Calculated properties

Task: estimate the r2SCAN+rVV10 result for MgSnO2(OH)2 (P2_1/c).
Answer: formation energy from the elements -1.94 eV atom⁻¹